First-principles data

Cs₂CuAgPo₂ [P4̄m2] was studied in rVV10 (remark: doubtful: it includes the strain energy of another functional's geometry), where its enthalpy of mixing ΔH_mix from the P4/nmm end members CsAgPo and CsCuPo equals 16.25 meV atom⁻¹.